| compound | symmetry | system | theory | remark | result |
|---|---|---|---|---|---|
| a-InGaZnO (In:Ga:Zn = 4:2:3) with one O atom replaced by F | - | O site originally coordinated by Zn (1.94 Å) and three In (2.12, 2.24, 2.28 Å), E<sub>F</sub> at the CBM, referenced to ½F<sub>2</sub> and ½O<sub>2</sub> | HSE | a learned potential made the glass; not checked against measurements; one site in one model | charged-state formation energy (q = +1) -1.10 eV; charged-state formation energy (q = -1) -0.17 eV |
| aluminium nitride | - | H<sub>i</sub>-Zn<sub>Al</sub> complex, most stable geometry for each charge state | HSE | not checked against measurements | ΔE^f (q = +1, E<sub>F</sub> = E<sub>v</sub>, hydrostatic, ΔV/V<sub>0</sub> = -1.5%) 176 meV; ΔE^f (q = +1, E<sub>F</sub> = E<sub>v</sub>, hydrostatic, ΔV/V<sub>0</sub> = +1.5%) -173 meV; change in defect formation energy at -2% biaxial strain in the (001) plane for charge state +1, with the Fermi level at the VBM 24 meV; formation enthalpy change of the defect in charge state +1 with uniaxial loading along [100] to -1% strain, preferred orientation, Fermi energy at the valence-band edge -29 meV; formation enthalpy change of the defect in charge state +1 with uniaxial loading along [100] to +1% strain, preferred orientation, Fermi energy at the valence-band edge -43 meV |
| hfac ligand transfer from SiH<sub>3</sub>OC(CF<sub>3</sub>)(CHC(CF<sub>3</sub>)(O))* to the Cu(111) surface to give SiH<sub>3</sub>* | - | hfac: hexafluoroacetylacetonate | harmonic transition-state theory on optB88-vdW//rev-vdW-DF2 | the same calculation in rev-vdW-DF2 missed its lab check on barriers; it probably has a faster way to split | log10(k<sub>f</sub>/s⁻¹) at 200 °C 6.2; log10(k<sub>f</sub>/s⁻¹) at 300 °C 7.3; log10(k<sub>f</sub>/s⁻¹) at 400 °C 8.2; 300 °C reverse rate constant per site at unit coverages, log10(k/s⁻¹) 7.6; log10 of the fraction of gas-phase collisions with the surface that lead to reaction at 300 °C -3.1 |
| gallium(III) nitride | - | N<sub>i</sub>-N<sub>i</sub> complex, charge +2, Cs symmetry, local vibrational mode: the highest of 8 found about its light atoms, shared by the defect's N and N | RPBE at r²SCAN's lattice | the defect has a further local mode, which wasn't calculated | mode frequency (harmonic) 1365 1/cm |
| C monomer on Ti(0001) | - | - | GGA-PBEsol | the same calculation in r2SCAN+rVV10 missed its lab check on barriers; the adatom is metastable, as it's lower once it enters or rearranges the surface; it may sink or react before it hops; the program warned about an electronic state | ΔE<sub>hop</sub>, easy direction 0.607 eV |
| short-circuited ZrB<sub>2</sub>(0001)/Pca2_1-ZrO<sub>2</sub>(001)/ZrB<sub>2</sub>(0001) heterostructure with each electrode terminated by its B plane | - | single-domain slab with 8 cation planes, ZrB<sub>2</sub> in the AlB<sub>2</sub> structure strained to fit it, atomically abrupt interfaces, polarization measured from the cubic fluorite structure | TASK on r²SCAN+rVV10 geometries | not checked against measurements | out-of-plane electric field in the film (negative when opposite to the polarization) 1.0 MV/cm |
| otherwise H-covered Si(001)-2×1 | - | reaction Si3H8(g) → SiH(SiH3)2* + H* (dissociative adsorption; SiH(SiH3)2 goes to the Ge atom and H to the Si atom) at the two atoms of one dimer (bare Si and bare Ge), 2.36 nm² cell | transition-state theory on rev-vdW-DF2//r²SCAN+rVV10 | r2SCAN+rVV10 missed its lab check on barriers | log10 of the reaction rate per free site in s⁻¹ from the gas at 1 Torr and 400 °C 2.1; log10 of the reaction rate per free site in s⁻¹ from the gas at 1 Torr and 600 °C 1.8; log10 of the reaction rate per free site in s⁻¹ from the gas at 1 Torr and 800 °C 1.7; log10 of the reaction rate per free site in s⁻¹ from the gas at 1 Torr and 1000 °C 1.6; log₁₀ of the first-order rate constant for reaction from the adsorbed state, in s⁻¹, at 400 °C 10.0; log₁₀ of the first-order rate constant for reaction from the adsorbed state, in s⁻¹, at 600 °C 10.5 |
| amorphous InGaZnO4 of low density (4.75 g/cm³) | - | O atom (bonded to 1 In and 2 Ga at 1.86 to 2.05 Å), defect-free, quenched sample 1 | LAK on r²SCAN geometries | such values missed their lab check; a learned potential made the glass | ¹⁷O quadrupolar coupling constant C_Q 5.55 MHz |
| second transition state in the aqueous cleavage of the Si-O bond of SiF2-O in the ring SiF2O(SiH2O)3 (a cluster model of SiO2) by OH⁻ | - | 3 further explicit waters, etchant at 1 mol/L, associative path; at this point: Si-O breaks | B3LYP-D4/C-PCM | - | length of the Si–O bond to the leaving group 2.564 Å; magnitude of the unstable-mode frequency 82 1/cm |
| single gold atom adsorbed on a suspended InSe monolayer | - | - | rev-vdW-DF2 | not checked against measurements | binding energy of the free neutral atom to the sheet (positive if bound) 1.34 eV |
| removal of a neutral C<sub>2</sub>H<sub>4</sub> fragment from Rh(C<sub>2</sub>H<sub>4</sub>)(CO)⁺ in vacuum to leave Rh(CO)⁺ | - | - | ωB97M-V//ωB97X-D3(BJ) | not checked against measurements; a ground state's spin is unsure | 0 K dissociation energy 1.65 eV |
| the gas-phase dissociative ionization e⁻ + SiOF → SiO + F⁺ + 2 e⁻ | - | - | r²SCAN-D4//ωB97X-D3(BJ) | not checked against measurements | E<sub>th</sub> (thermochemical, 0 K) 21.42 eV |
| the sublimation Ga2(NEt2)2H4(s) → Ga2(NEt2)2H4(g) | - | molecular crystal, space group P21/c, 2 formula units per primitive cell, hypothetical packing copied from the Al analogue | r²SCAN+rVV10//rev-vdW-DF2 | the same calculation in rev-vdW-DF2 missed its lab check on differences between like compounds | electronic energy change on sublimation (no vibrational terms) 90.5 kJ mol⁻¹; enthalpy of sublimation at 298 K, estimated as the static sublimation energy minus 2RT 85.5 kJ mol⁻¹ |
| amorphous HfO<sub>2</sub> with 6.7 OH groups/nm² | - | Si atom (bonded to H and 3 C) of intact adsorbed SiHMe3, coverage = 0.84/nm2 | r²SCAN on r²SCAN+rVV10 geometries | one small patch, and a learned potential made the glass | Si Bader charge (ground state) 2.76 e; atoms-in-molecules (AIM) charge on Si with the core vacancy present and its charge counted 1.81 e; screening electrons gained by the adsorbate with the core hole (Bader count, which overstates charge transfer) 0.12 |
| the aqueous cleavage of the Si-N bond of Si(OH)3-N(SiH3)2 (a cluster model of silicon nitride) by water | - | 3 further explicit waters, in pure water, associative path | ωB97M-V/C-PCM//B3LYP-D4 | this method missed its lab check | relative Gibbs energy of the pre-reactive complex (25 °C, separated reactants as zero) 11.9 kJ mol⁻¹; Gibbs free energy of the first intermediate (adduct) relative to the separated reactants at 25 °C 99.9 kJ mol⁻¹; relative Gibbs energy of TS2 (hydrogen transfer, 25 °C, separated reactants as zero) 107.3 kJ mol⁻¹; ΔG of the second intermediate vs. separated reactants (adduct, 25 °C) 52.2 kJ mol⁻¹; relative Gibbs energy of TS3 (Si-N scission, 25 °C, separated reactants = 0) 56.0 kJ mol⁻¹; relative Gibbs energy of the post-reaction complex (25 °C, separated reactants as zero) -6.8 kJ mol⁻¹ |
| α-cristobalite SiO2(101) with 4.9 single silanols per nm² | - | reaction O-H* + TiBr4 → O-TiBr3* + HBr (first ligand exchange), 1.63 nm² cell | transition-state theory on r²SCAN+rVV10 | this method missed its lab check on barriers | log10 of the reaction rate per free site (s⁻¹) from the gas phase at 1 Torr and 100 °C 0.6; log10 of the reaction rate per free site (s⁻¹) from the gas phase at 1 Torr and 200 °C 0.4; log10 of the reaction rate per free site (s⁻¹) from the gas phase at 1 Torr and 300 °C 0.3; log10 of the reaction rate per free site (s⁻¹) from the gas phase at 1 Torr and 400 °C 0.2; log10 of the first-order rate constant in s⁻¹ for barrier crossing from the adsorbed state at 100 °C 4.7; log10 of the first-order rate constant in s⁻¹ for barrier crossing from the adsorbed state at 200 °C 6.3 |
| molybdenite (molybdenum(IV) sulfide) | No. 194 | point defect H<sub>i</sub>, Δμ<sub>i</sub> = 0 for all elements, relative to the elemental phases | r²SCAN+rVV10 with HSE06 band edges | not checked against measurements | E<sub>form</sub> (E<sub>F</sub> at midgap) 1.30 eV; stable charge state q at midgap E<sub>F</sub> 1 e |
| polar dissociation of an isolated Si(SiH<sub>3</sub>)Cl molecule to Si(SiH<sub>3</sub>)⁺ and Cl⁻ by electron impact | - | - | PBE0-D3(BJ)//ωB97X-D3(BJ) | not checked against measurements | E<sub>th</sub> (thermochemical, 0 K) 8.52 eV |
| hydroxylated α-Al2O3(0001), with 15.3 bridging OH per nm² | - | reaction O-H* + O-ZnEt* → (O)2Zn* + C2H6 (later ligand exchange; following O-H* + ZnEt2 → O-ZnEt* + C2H6; the grafted Zn is bonded to one O and two OH of the surface), 1.37 nm² cell | RPBE//r²SCAN+rVV10 | r2SCAN+rVV10 missed its lab check on barriers | E<sub>a</sub> 1.70 eV; reverse activation energy from the adsorbed products 1.32 eV |
| single ruthenium adatom on W(110) whose surface layer is a quarter Mg | - | - | GGA-PBEsol | not checked against measurements; the added element's arrangement is assumed | ΔE<sub>hop</sub>, easy direction 2.111 eV; exchange diffusion barrier with a surface atom 1.997 eV |
| Si-N bond scission by aqueous H<sub>3</sub>PO<sub>4</sub> in SiH(OH)<sub>2</sub>-NHSiH<sub>3</sub> (a model cluster for Si3N4) | - | 3 additional explicit H₂O, etchant at 1 mol L⁻¹, alternative pathway (associative) rather than the lowest found | PBE0-D3(BJ)/SMD//B3LYP-D4 | this method missed its lab check; ωB97M-V's Si-N barriers are far below those from measured etch rates | largest free energy barrier at 25 °C measured from the reactants or any preceding minimum 45.0 kJ mol⁻¹ |
| Ir_Pd substitutional defect in amorphous Pd<sub>78</sub>Cu<sub>6</sub>Si<sub>16</sub> | - | avg. over sites | PBEsol on r²SCAN geometries | the same calculation in r2SCAN missed its lab check; a learned potential made the glass; sites were chosen for an easy hop of the host's atom | vacancy-hop activation energy relative to Pd self-diffusion (migration barrier difference minus binding energy) 0.20 eV |
| Nb single atom + V_S(top) in free-standing 1H-NbS<sub>2</sub> monolayer | - | - | r²SCAN+rVV10 on rev-vdW-DF2 geometries | not checked against measurements; a trap on the path costs more to leave; noisy, as this method makes the sheet falsely magnetic | E<sub>b</sub>(top→bottom) through the sheet, referenced to the landing site 1.54 eV; through-layer migration barrier for an atom landing on the lower face, relative to its landing site 1.86 eV |
| reactant-complex minimum on the gas-phase potential energy surface for the oxidative addition Mo(CO)5 + CH3OH → MoH(CH3O)(CO)5 | - | multiplicity = 1 | PBE0-D3(BJ)//ωB97X-D3(BJ) | not checked against measurements | 298 K enthalpy referenced to the isolated reactants -86.1 kJ mol⁻¹ |
| cyclo[CH2CH2CH2CH2CH2] adsorbed on Ir(211) | - | - | detailed balance with unit sticking on r²SCAN+rVV10//rev-vdW-DF2 | the same calculation in rev-vdW-DF2 missed its lab check on binding energies | lg(k<sub>des</sub>/s⁻¹) at T = 200 °C 6.0; lg(k<sub>des</sub>/s⁻¹) at T = 300 °C 7.7; lg(k<sub>des</sub>/s⁻¹) at T = 400 °C 8.9 |
| reaction Ru(acac)3(g) + 9 HCOOH(g) → Ru(s) + 24 CO(g) + 39/2 H2(g) | - | acac: acetylacetonate | r²SCAN+rVV10//rev-vdW-DF2 | this method missed its lab check, putting depositions too far uphill | E<sub>elec</sub>(products) − E<sub>elec</sub>(reactants) 34.49 eV; thermodynamic driving force as ΔG of reaction at 200 °C, each gas at 1 bar 6.82 eV; thermodynamic driving force as ΔG of reaction at 300 °C, each gas at 1 bar 2.16 eV; thermodynamic driving force as ΔG of reaction at 400 °C, each gas at 1 bar -2.53 eV |
| gallium(III) phosphide | - | point defect C<sub>i</sub> | r²SCAN | this charge state isn't settled | nearest-neighbor C-P distance (charge state 0) 1.69 Å |
| monocation [Co(C<sub>2</sub>H<sub>7</sub>NO)(OH)(H<sub>2</sub>O)<sub>3</sub>]⁺ in water solution | - | octahedral, quartet, ligand bound by 1 alcohol OH and 1 amine N, protonated at coordinated alcohol O; ligand, in any protonation state: ethanolamine | ωB97M-V/SMD//B3LYP-D4 with 12 explicit outer waters | - | Σq_IAO(outer H2O) 0.07 e |
| surface reaction CH<sub>3</sub>CO_ads → CH<sub>3</sub>C_ads + O_ads on NiSi(111), Ni/Si termination | - | - | r²SCAN+rVV10//rev-vdW-DF2 | not checked against measurements | energy change of the surface reaction, each species adsorbed on its own -0.85 eV |
| gaseous Rh(NH2)(chd) | - | name: amido(1,3-cyclohexadiene)rhodium | PBE0-D3(BJ)//ωB97X-D3(BJ) | not checked against measurements | vertical ionisation energy (VIE) 7.34 eV; adiabatic IE 7.03 eV; adiabatic electron affinity (EA_a) 0.27 eV; vertical detachment energy (VDE) of the anion 0.72 eV |
| surface reaction Al(CH<sub>3</sub>)<sub>2</sub>Cl<sub>2</sub>_ads → Al(CH<sub>3</sub>)Cl<sub>2</sub>_ads + CH<sub>3</sub>_ads on Al<sub>3</sub>Ti(110), Al termination | - | - | RPBE//rev-vdW-DF2 | - | E<sub>a</sub> from the adsorbed reactant 0.93 eV |
| second transition state in the aqueous cleavage of the Si-F bond of Si(OSiH3)3-F (a cluster model of fluorinated SiO2) by water (helped by NH3) | - | 3 further explicit waters, etchant at 1 mol/L, associative path; at this point: H transfer | B3LYP-D4/C-PCM | - | length of the Si–F bond to the leaving group 1.753 Å; magnitude of the unstable-mode frequency 426 1/cm |